First-principles data

With r²SCAN, we obtain for Co₅Sc₂B₄ in Fmmm, no. 69 an ε_2 at 0.5 eV excluding the intraband (Drude) term of 33, an ε_2 at 0.75 eV excluding the intraband (Drude) term of 45, an ε_2 at 1 eV excluding the intraband (Drude) term of 47, an ε_2 at 1.25 eV excluding the intraband (Drude) term of 35, an ε_2 at 1.5 eV excluding the intraband (Drude) term of 27 and an ε_2 at 2 eV excluding the intraband (Drude) term of 17. With r²SCAN, we obtain for Zr6MoBi2 in P-62m an interband ε_2 averaged over 800–2500 nm of 45. With r2SCAN+rVV10, we obtain for CrCe₃K₃S₈ in R-3m, no. 166 a J_s of 0.14 T and a spin polarisation at the Fermi level of 100 %. With r2SCAN+U, we obtain for MnLi₂O₂F in P-1, no. 2 a magnetic moment per atom of 0.0 Bohr magnetons per atom. With r2SCAN+rVV10, we obtain for Ta₂CSe₂ in P-3m1, no. 164 a perceptual lightness L* of 65, an a* of 9, a CIE 1976 b* coordinate of 3 and a CIELAB chroma of 10. With r2SCAN+rVV10, we obtain for Rb₂CsHTe in P4/mmm, no. 123 an electric field gradient V_zz at Cs of -4.16 ×10²¹ V/m², an EFG asymmetry parameter η at the Cs site of 0.00, a Cs NQCC (absolute value) of 0.345 MHz, a highest pure quadrupole resonance frequency of cesium of 0.074 MHz, an electric field gradient V_zz at Rb of -3.47 ×10²¹ V/m² and an EFG asymmetry parameter η at the Rb site of 0.07. Calculations on Ni₃Mn₂NbP₆O₂₄ in P1, no. 1 with r2SCAN+U yield a m_e* (DOS) of 2.1 m_0, a CB effective density of states at room temperature of 7.9e+19 cm⁻³, an energy of the next same-spin conduction band above the lowest conduction band of 0.19 eV, an absolute energy difference between the majority- and minority-spin conduction band edges of 2.66 eV, a hole mass of 3.7 m_0 and a density of states effective mass of holes of 3.2 m_0. With r²SCAN, we obtain for Au₁₂Cu₃Cr in P4/mmm, no. 123 an average QTAIM atomic volume of Cr of 11.2 Å3, an average QTAIM atomic volume of Cu of 11.5 Å3 and an average QTAIM atomic volume of Au of 18.0 Å3. With r²SCAN, we obtain for Ga₅AuSr₂ in Cmcm, no. 63 a 4d-projected local density of states at the Fermi level per eV per strontium atom of 0.38, a 5d-projected local density of states at the Fermi level per eV per gold atom of 0.065, a 4s-projected local density of states at the Fermi level per eV per gallium atom of 0.052 and a 4p-projected local density of states at the Fermi level per eV per gallium atom of 0.28. With r2SCAN+U, we obtain for Tl3Ni2PaO6 in C2/m a magnetic moment per atom of 0.0 Bohr magnetons per atom. With r2SCAN+rVV10 shifted to the HSE06 gap, we obtain for C₉H₁₇NO₃ in P-1, no. 2 a RI at 589 nm (vibration direction 37° from b) of 1.57, a refractive index at 52° from [001] at a wavelength of 589 nm of 1.61 and a refractive index at 589 nm for light polarized at 46° to a of 1.67. With r2SCAN+U, we obtain for SrMgVP₂O₈ in P-1, no. 2 an average electron effective mass of 0.51 m_0. Calculations on Np(SeO3)2 in P21/c with r2SCAN+U yield an average QTAIM atomic volume of Np of 16.1 Å3, an average QTAIM atomic volume of Se of 15.1 Å3 and an average QTAIM atomic volume of O of 14.5 Å3. With r2SCAN+rVV10, we obtain for the 119Sn Mössbauer spectrum of SnSb3Se6 in P21/m a δ(Sn) relative to CaSnO₃ or SnO₂ of 3.32 mm/s, a nuclear quadrupole splitting of Sn of 0.36 mm/s, an electric field gradient V_zz at Sn of -4.39 ×10²¹ V/m² and an EFG asymmetry parameter η at the Sn site of 0.00. Calculations on CrP in Pnma, no. 62 with r²SCAN yield an electronic density of states at the Fermi level N(E_F) of 0.21 per eV per atom. With r²SCAN, we obtain for GaV₄AsN₂ in P-6m2, no. 187 a bulk modulus B_0 of 153 GPa. Calculations on CrCuSrS₃ in Cmcm, no. 63 with r²SCAN yield a magnetic moment per atom of 0.5 Bohr magnetons per atom. With r²SCAN, we obtain for Ga₂CuSr in Cmcm, no. 63 a 4d-projected local density of states at the Fermi level per eV per strontium atom of 0.42, a 3d-projected local density of states at the Fermi level per eV per copper atom of 0.099, a 4s-projected local density of states at the Fermi level per eV per gallium atom of 0.053 and a 4p-projected local density of states at the Fermi level per eV per gallium atom of 0.39. With r²SCAN, we obtain for MnRh12Pt3 in P4/mmm an absolute local spin moment on Mn including SOC of 3.69 Bohr magnetons and a net spin magnetic moment including spin–orbit interaction of 1.79 μB per formula unit. With r²SCAN, we obtain for Na₂YCO₃F₃ in Pbca, no. 61 an effective electron mass in the c direction of 0.63 m_0, a b-axis electron effective mass of 0.70 m_0 and a m_e* along a of 1.0 m_0. Calculations on GaAu₂CuSc₄ in R-3m, no. 166 with r²SCAN yield an electronic density of states at the Fermi level N(E_F) of 0.59 per eV per atom. With r²SCAN, we obtain for CrRbO₃Cl in P2₁/c, no. 14 a Cr NQCC (absolute value) of 21.6 MHz, a highest pure quadrupole resonance frequency of chromium of 10.8 MHz, an electric field gradient V_zz at Cl of 15.4 ×10²¹ V/m², an EFG asymmetry parameter η at the Cl site of 0.07, a Cl NQCC (absolute value) of 30.4 MHz and a highest pure quadrupole resonance frequency of chlorine of 15.2 MHz. With r²SCAN, we obtain for VTi₂ in Cmmm, no. 65 a product of resistivity and electron mean free path along the least favourable axis of 15.5 ×10⁻¹⁶ Ω m². Calculations on BiFe2InO6 in R3 with r2SCAN+U yield an energy above the convex hull of 52 meV/atom, a crystallographic density D_x of 7.43 g/cm^3 and an energy of formation including the spin-orbit interaction of -1.577 eV per atom.